DFT results

In3Te4 (R-3m) by LDA => N(E) within ~0.2 eV of E_F 0.245 states/eV per atom
WV₆Ge (Pm3̄, No. 200) by r2SCAN => N(E) within ~0.2 eV of E_F 0.761 states/eV per atom
SrCa3Cu2 (P4mm) by PBEsol => N(E) within ~0.2 eV of E_F 0.931 states/eV per atom, shear modulus (VRH average) 15.70 GPa, Young's modulus (Voigt–Reuss–Hill average) 39.46 GPa, C11 58.90 GPa, C12 10.84 GPa, C13 14.40 GPa
Ti₂VSiC₄ (P3m1, No. 156), in the unit cell of TaTi₂SiC₄ by AM05 => N(E) within ~0.2 eV of E_F 0.374 states/eV per atom
Cu2GeTe3 (Imm2), -1.5% uniaxial strain along [001] by r2SCAN+SOC => N(E) within ~0.2 eV of E_F 0.148 states/eV per atom, strain energy per atom 0.711 meV/atom, uniaxial stress (tension positive) -0.589 GPa
Ir₄CaSrGe₄ (Cmmm, No. 65), +1.5% biaxial (001) strain at constant perpendicular cell length by PBEsol+SOC => N(E) within ~0.2 eV of E_F 0.280 states/eV per atom
Zr3VO (Pm-3m) by PBEsol => N(E) within ~0.2 eV of E_F 0.871 states/eV per atom
V₄S₃O₃ (C2, No. 5) by LDA => N(E) within ~0.2 eV of E_F 0.977 states/eV per atom, DOS spin polarization near E_F 55.34 %, highest spin magnetic moment among all atomic sites 1.696 μ_B
Ni₂Sr₂OSe₂F₂ (I4/mmm, No. 139), at 12 gigapascals by r2SCAN-L => N(E) within ~0.2 eV of E_F 0.515 states/eV per atom
ScWO4 (Cmmm), on the lattice of DyWO4 by r2SCAN (remark: doubtful: the cells may be in different spin or electronic states, so their differences needn't come from the stated change) => N(E) within ~0.2 eV of E_F 0.545 states/eV per atom
Sr₂N₂Cl (C2/c, No. 15), -1% (001) biaxial strain by r2SCAN => N(E) within ~0.2 eV of E_F 0.426 states/eV per atom, strain energy per atom 1.179 meV/atom, mean in-plane normal stress in the tension-positive convention -0.943 GPa
ZnPdCa₄ (P4/mmm, No. 123) by HSEsol => N(E) within ~0.2 eV of E_F 0.600 states/eV per atom
Ag₂Au₄Y (I4/mmm, No. 139) by SG4 => N(E) within ~0.2 eV of E_F 0.553 states/eV per atom
AlNi₆Hf (P6̄m2, No. 187), in the unit cell of HfNi₆Sn by r2SCAN => N(E) within ~0.2 eV of E_F 1.000 states/eV per atom
TiNbGe (I4/mmm, No. 139) by LDA => N(E) within ~0.2 eV of E_F 0.668 states/eV per atom
SnRu₂Zr (Fm3̄m, No. 225) by r2SCAN => N(E) within ~0.2 eV of E_F 0.087 states/eV per atom
Al₆Hf₂Y (P6/mmm, No. 191) by HISS => N(E) within ~0.2 eV of E_F 0.263 states/eV per atom
HfWRuC (P-6m2) by SCAN => N(E) within ~0.2 eV of E_F 0.424 states/eV per atom
SnPdTe (F4̄3m, No. 216) by PBEsol => N(E) within ~0.2 eV of E_F 0.226 states/eV per atom, mean Fermi velocity ⟨v_F⟩ 4.157 10⁵ m/s, shear modulus (VRH average) 21.50 GPa, Young's modulus (Voigt–Reuss–Hill average) 59.48 GPa, C11 129.4 GPa, C12 62.62 GPa
BiSc₂O₂ (I4/mmm, No. 139) by TM => N(E) within ~0.2 eV of E_F 0.114 states/eV per atom
CuAg₂SbTe₄ (I4̄2m, No. 121), +1% axial strain in the [100] direction by r2SCAN+rVV10 => N(E) within ~0.2 eV of E_F 0.345 states/eV per atom, strain energy per atom 0.221 meV/atom, uniaxial stress (tension positive) 0.230 GPa
SnZrTe (P4/nmm, No. 129) by LDA (remark: doubtful) => N(E) within ~0.2 eV of E_F 0.206 states/eV per atom
AgAsSe (P3̄m1, No. 164), in the unit cell of CuAsSe by OFR2 => N(E) within ~0.2 eV of E_F 0.346 states/eV per atom
AlGaO₂ (R3̄m, No. 166), +2.4% axial strain in the [11̄00] direction by r2SCAN => N(E) within ~0.2 eV of E_F 0.016 states/eV per atom, strain energy per atom 5.935 meV/atom, uniaxial stress (tension positive) 7.511 GPa